Ni3Ga2SbO8 (R-3m), double counting: following, bands: r2scan, kelvin: 600, wavelength: 5000
functional: r2SCAN+DMFT at 600 K with no U on the anions, paramagnetic
DMFT energy of the lowest plasmon for the most conductive or the average polarisation: 1.19 eV